I4/mmm TiH2(101) on Fm-3m Rb2O(111)
functional: r²SCAN+rVV10
shortest distance across: 2.95 Å
interface dipole: 2.53 eV